Formula & Space group & Case & Theory & Result \\
\hline
vanadium monoxide & Pmmn & - & hybrid DFT (HSE06) & high-frequency dielectric constant 5.51; index of refraction (n) 2.35; refractive index anisotropy (Δn) 0.112; sub-bandgap reflectance 0.162; electronic polarizability α$_e$ 2.87 Å³ per formula unit \\
ScGe2 & Cmcm & at 600 K & DFT (r2SCAN) & cutoff frequency for 50% of the phonon heat transport 66 cm⁻¹; cutoff frequency for 90% of the phonon heat transport 143 cm⁻¹ \\